DFT results

MACE-MPA-0 (machine-learned potential) predicts that trigonal Nb2C (niobium subcarbide) (P-3m1, no. 164) ((0001) biaxial strain, ε = +2.4%) has a strain energy per atom of 20.46 meV atom⁻¹ and a mean in-plane stress σ_∥ (positive = tensile) of 9.271 GPa. DFT (PBE) gives Hf3ZrO8 (P-4m2) (-1.5% biaxial strain in the (100) plane, other dimensions held) a strain energy per atom of 6.672 meV atom⁻¹ and a mean in-plane stress σ_∥ (positive = tensile) of -6.154 GPa.